Simulation summary

Within HSE06, zircon-type DyVO4 is found to have a largest single-site spin moment (m_max) of 4.912 μB. In the lab, it shows an ordered moment of 9 μB (for Dy, 1.85 K).

Within PBEsol, a (111) film of NbW (about 7 Å thick, with Ta for the outermost Nb) is found to have a density of electronic states g(E) within roughly 0.2 eV on either side of the Fermi level of 1.255 states/eV per atom.